When the etch step (*Si)2SiCl2 → the surface without it + SiCl2(g) (SiCl2 leaving; once the site has reacted with 1 HCl) on mono-Cl-terminated Si(100)-(2×1) (one Cl bonded to each dimer atom) (1.18 nm² slab cell) is calculated with transition-state theory on HSE06-D3(BJ)//r2SCAN+rVV10 with a ωB97M-V cluster correction (remark: r2SCAN+rVV10 missed its lab check on barriers; includes the strain of a crowded layer; the products lie above the transition state), the log10 of the rate constant of crossing the barrier in s⁻¹ (25 °C) is -30.1, the log10 of the rate constant of crossing the barrier in s⁻¹ (250 °C) is -11.3 and the log10 of the rate constant of crossing the barrier in s⁻¹ (600 °C) is -1.3.